Crystal, Case, Theory, Remark, "Core-level Mo 3d5/2 binding energy (from the Fermi level, calibrated to one measured line) [eV]", Core-level Mo 3d5/2 binding-energy shift (relative to the substrate's own line) [eV], Initial-state part of the Mo 3d5/2 shift (relative to the substrate's own line) [eV], Final-state (screening) part of the Mo 3d5/2 shift (relative to the substrate's own line) [eV]
clean Mo(110), "surface Mo atom (bonded to 10 Mo, and to Cl and Hf of the adsorbate; 0.1 Å below the adsorbate-free surface's top heavy atom) beside reacted HfCp2Cl2 (split into C10H9ClHf (on Mo), H (on Mo) and Cl (on Mo)), adsorbed at an areal density of 0.89/nm²", r2SCAN ΔSCF on r2SCAN+rVV10 geometries, "its lab check passed, but had no case like this; other products may be lower", 227.51, -0.39, -0.30, -0.09